Simulation summary

At the r²SCAN+rVV10 level, monoclinic LiAl5Sb4Te2(13-1) surface (C2) (remark: may be polar) shows a surface energy of 0.67 J/m2.
According to DFT-r2SCAN, trigonal RuIr3Te8 (P-3m1) has a bulk modulus of 51 GPa.
At the r²SCAN+U level, spinel MnRh2O4 shows a volume of 11.5 Å³/atom.
According to DFT-r2SCAN, trigonal Ba3Th20P24 (P-3m1) has a density of 7.50 g/cm³, a cohesive energy of 6.03 eV/atom and a states at Fermi level of 0.422 per eV per atom.
According to the free ion's multiplets, Sm2Ni2Si2I (P-4m2) has a free f ion's effective moment at 300 K of 1.6 μB.
At the DFT-HSE06 level, ScSbO4 (I41/a) shows a calculated band gap of 4.15 eV.
At the DFT-r2SCAN level, monoclinic Ca9Y2O12(112) surface (C2/m) shows an ionization potential of 4.24 eV.
According to DFT-r2SCAN, monoclinic BaHf12C3N12 (C2/m) has a shear modulus of 76 GPa and a Young's modulus of 194 GPa.
According to DFT-r2SCAN, SrMgPI (P3m1) has a bulk modulus of 39 GPa.
According to DFT-r2SCAN, half-Heusler TiNiSn(111) surface (F-43m) (ISPIN = 1) has a surface energy of 1.86 J/m2.
At the r²SCAN+rVV10 level, monoclinic GaTaMo2Te3 (P21/m) shows a magnetic moment of 0.00 μB/atom.
At the DFT-r2SCAN level, monoclinic Ti3N4H (Cm) shows a formation energy of -1.48 eV/atom.